Calculated properties

crystal; system; method; min. d(F–Ni), adsorbate F to surface Ni [Å]
atomic F adsorbed on bare Ni(100); coverage 1.04 per nm²; rev-vdW-DF2; 2.17